Computed values

[r2SCAN+rVV10] NPTi₂ (Pbcm): enthalpy of formation = -1.58 eV atom⁻¹
[DFT-r2SCAN] Cu₃O₅Ru (P1̄): enthalpy of formation = -0.77 eV atom⁻¹
[DFT-r2SCAN] GaSiTi₂ (P4/mbm), treated as non-magnetic: enthalpy of formation = -0.48 eV atom⁻¹
[DFT-r2SCAN] Mg₂O₁₂Zr₅ (P1̄): enthalpy of formation = -3.54 eV atom⁻¹